Calculated properties

[RPBE//rev-vdW-DF2] Rh(211) surface step NH3(a) → NH2(a) + H(a) (1.7 MeCp/nm² preadsorbed), supercell area of 1.78 nm² (remark: the layer has a lower arrangement that the search missed; any barrier to entering the layer is left out): Ea,app (from the gas-phase reactant) = 0.82 eV
[rev-vdW-DF2] the reaction N2O* → NO* + N* on Mo(110) precovered with 1.8 CH2CHCHCH2 per nm², 1.12 nm² cell (remark: this method missed its lab check on clean surfaces' barriers; the layer has a lower arrangement that the search missed; the layer rearranges into a higher form than its reference, and a lower one may exist): Ea,app (from the gas-phase reactant) = -2.44 eV
[RPBE//rev-vdW-DF2] HCl* + * → Cl* + H* on Ni(111), with * a surface site (remark: the path may rise further; only an estimate, as no saddle converged; the top lies below the separated reactants or products): Ea,app (from the gas-phase reactant) = 0.07 eV
[rev-vdW-DF2] dissociation of adsorbed SiCl2 into adsorbed SiCl and adsorbed Cl on the Si-terminated (110) surface of Mo3Si precovered with 4.4 Cl per nm², supercell area of 1.35 nm² (remark: this method missed its lab check on clean surfaces' barriers; any barrier to entering the layer is left out): Ea,app (from the gas-phase reactant) = -2.06 eV
[RPBE//rev-vdW-DF2] reaction Ru(Me-amd)2(CO)2* → Ru(CH3NC(CH3)NCH2)(Me-amd)(CO)2* + H* on Ru/Si-terminated CsCl-type RuSi(110), Me-amd: N,N'-dimethylacetamidinate (remark: the barrier may be too low, as DFT didn't follow the whole path): Ea,app (from the gas-phase reactant) = 2.53 eV
[RPBE//rev-vdW-DF2] SiH4* dissociating to SiH3* + H* on Co/Si-terminated CoSi(100) at 2.6 acac/nm², 1.56 nm² cell, acac: acetylacetonate (remark: the barrier may be too high, as the path starts above the reactants' lowest state; any barrier to entering the layer is left out): Ea,app (from the gas-phase reactant) = 0.29 eV
[RPBE//rev-vdW-DF2] the reaction Hf(CH3O)(MeCp)2(CH3)* → Hf(cyclo[C(CH2)CHCHCHCH])(CH3O)(MeCp)(CH3)* + H* on Hf/N-terminated HfN(100): Ea,app (from the gas-phase reactant) = 1.71 eV
[RPBE//rev-vdW-DF2] formation of HCO* and H* from HCHO* on the Ir(111) slab with Cp preadsorbed at a surface density of 1.9 nm⁻², supercell area of 1.61 nm² (remark: the layer has a lower arrangement that the search missed; any barrier to entering the layer is left out; the saddle is mainly another motion than the bond's breaking): Ea,app (from the gas-phase reactant) = -0.06 eV
[rev-vdW-DF2] the reaction SiH3N(C(CH3)(NCH(CH3)2))(CH(CH3)2)* → iPr-amd* + SiH3* on Ni/Si-terminated NiSi(010) (axes b < a < c), iPr-amd: N,N'-diisopropylacetamidinate (remark: this method missed its lab check; the surface itself rearranges; the barrier may be too low, as DFT didn't follow the whole path): Ea,app (from the gas-phase reactant) = -1.35 eV
[rev-vdW-DF2] reaction Ni(CH2CHCH2)(Cp)* → Ni(CH2CHCH2)* + (Cp)* on Ni-terminated δ-Ni2Si(100) (axes b < a < c) precovered with 13.4 Si per nm², supercell area of 1.05 nm² (remark: this method missed its lab check on clean surfaces' barriers; DFT didn't follow the whole path): Ea,app (from the gas-phase reactant) = -1.79 eV
[r2SCAN+rVV10//rev-vdW-DF2] the reaction SiH3CH3* → CH3* + SiH3* on Si-terminated PtSi(011) (axes b < a < c) precovered with 17.7 Pt per nm², 1.58 nm² cell (remark: the same calculation in rev-vdW-DF2 missed its lab check on clean surfaces' barriers; only an estimate, as no saddle converged): Ea,app (from the gas-phase reactant) = 0.01 eV
[RPBE//rev-vdW-DF2] the reaction NiCp(NO)* → Ni(Cp)* + NO* on Si-terminated NiSi2(111) precovered with 7.8 Cl per nm², 1.15 nm² cell (remark: the surface itself rearranges; the layer rearranges into a higher form than its reference, and a lower one may exist; any barrier to entering the layer is left out; only an estimate, as no saddle converged): Ea,app (from the gas-phase reactant) = 3.00 eV
[optB88-vdW//rev-vdW-DF2] reaction H2* → 2 H* on Al-terminated γ-TiAl(110) precovered with 10.2 CH3 per nm², supercell area of 1.37 nm² (remark: the same calculation in rev-vdW-DF2 missed its lab check on clean surfaces' barriers; the layer has a lower arrangement that the search missed; the surface itself rearranges; counts from the reactant's rearranged layer; may include a further rebuilding of the surface): Ea,app (from the gas-phase reactant) = 1.24 eV, ΔΔE_TS (covered − clean, each vs. gas phase) = 0.36 eV
[r2SCAN+rVV10//rev-vdW-DF2] the reaction AlCl3* → AlCl2* + Cl* on Al/Rh-terminated RhAl(110) precovered with 5.9 Cl per nm², 1.01 nm² cell (remark: the same calculation in rev-vdW-DF2 missed its lab check on clean surfaces' barriers; the saddle has no imaginary mode on a rigid slab; the layer rearranges into a higher form than its reference, and a lower one may exist; any barrier to entering the layer is left out): Ea,app (from the gas-phase reactant) = -0.59 eV
[optB88-vdW//rev-vdW-DF2] Ru(acac)3(ads) → Ru(CH3C(O)CHC(CH2)O)(acac)2(ads) + H(ads) on CO-precovered Ru(0001) (5.7 CO/nm²), 1.59 nm² cell, acac: acetylacetonate (remark: the same calculation in rev-vdW-DF2 missed its lab check on clean surfaces' barriers; any barrier to entering the layer is left out): Ea,app (from the gas-phase reactant) = -2.64 eV
[r2SCAN+rVV10//rev-vdW-DF2] reaction Sc(MeCp)3* → Sc(cyclo[C(CH2)CHCHCHCH])(MeCp)2* + H* on Al/Sc-terminated Al3Sc(111) precovered with 2.5 CH3CH(CH2)CH3 per nm², supercell area of 2.03 nm² (remark: the same calculation in rev-vdW-DF2 missed its lab check on clean surfaces' barriers; the surface itself rearranges; the layer rearranges into a higher form than its reference, and a lower one may exist; any barrier to entering the layer is left out): Ea,app (from the gas-phase reactant) = -0.16 eV
[optB88-vdW//rev-vdW-DF2] NbSi2(10-12) surface reaction SiI2* → SiI* + I* (Si-terminated slab, 15.6 at./nm² of preadsorbed Si), supercell area of 1.53 nm² (remark: the same calculation in rev-vdW-DF2 missed its lab check on clean surfaces' barriers; the layer has a lower arrangement that the search missed; the surface itself rearranges; the layer is metastable): Ea,app (from the gas-phase reactant) = -2.84 eV
[r2SCAN+rVV10//rev-vdW-DF2] reaction Si3H8* → SiH3SiH2* + SiH3* on Si-terminated MnP-type RhSi(011) (axes b < a < c) precovered with 10.1 F per nm², supercell area of 1.58 nm² (remark: the same calculation in rev-vdW-DF2 missed its lab check on clean surfaces' barriers; the layer has a lower arrangement that the search missed; the surface itself rearranges; counts from the reactant's rearranged layer; the top may be too high, as its layer is in a higher form than the reactant's; may include a further rebuilding of the surface; only an estimate, as no saddle converged): Ea,app (from the gas-phase reactant) = 0.37 eV
[RPBE//rev-vdW-DF2] SiHCl2–H bond-breaking step SiH2Cl2* → SiHCl2* + H* on Si-terminated t-WSi2(112) with 9.6 CO nm⁻² preadsorbed, supercell area of 1.24 nm² (remark: the layer has a lower arrangement that the search missed; the surface itself rearranges; counts from the reactant's rearranged layer; the top may be too high, as its layer is in a higher form than the reactant's; the search may have missed a lower arrangement of the layer; may include a further rebuilding of the surface; the layer is metastable; only an estimate, as no saddle converged): Ea,app (from the gas-phase reactant) = 2.67 eV
[RPBE//rev-vdW-DF2] cleavage of SiHCl3* into SiHCl2* + Cl* on a TaSi2(10-12) slab terminated by Si and pre-covered by 7.9 CH3O per nm², supercell area of 1.53 nm² (remark: the layer has a lower arrangement that the search missed; the surface itself rearranges; counts from the reactant's rearranged layer; the top may be too high, as its layer is in a higher form than the reactant's; the search may have missed a lower arrangement of the layer; may include a further rebuilding of the surface; the barrier may be too low, as DFT didn't follow the whole path; the top lies below the separated reactants or products): Ea,app (from the gas-phase reactant) = 1.44 eV
[r2SCAN+rVV10//rev-vdW-DF2] reaction AlH2(acac)* → AlH(acac)* + H* on Al-terminated Ni2Al3(10-11), acac: acetylacetonate (remark: the same calculation in rev-vdW-DF2 missed its lab check): Ea,app (from the gas-phase reactant) = -2.80 eV
[RPBE//rev-vdW-DF2] the reaction SiH3F* → SiH3* + F* on Co/Si-terminated CoSi2(110) (remark: it probably has a faster way to split; only an estimate, as no saddle converged; a reactant or product has no intact minimum): Ea,app (from the gas-phase reactant) = 0.17 eV
[RPBE//rev-vdW-DF2] reaction Al(EtCp)Cl2* → Al(EtCp)Cl* + Cl* on Al/Ru-terminated RuAl(110): Ea,app (from the gas-phase reactant) = -0.68 eV